Simulation summary

Formula, Space group, Case, Method, Lowest optical-branch frequency at the BZ center (negative for an imaginary mode) [cm⁻¹]
AgO4I, I-42m, biaxially strained by -2% in the (001) plane, vdW-DF, 56.54